Simulation summary

Compound, Symmetry, Case, Theory, Theoretical E_gap [eV]
Y4PSe3, Pm-3m, on the lattice of Y4PTe3, r²SCAN+rVV10, 0.00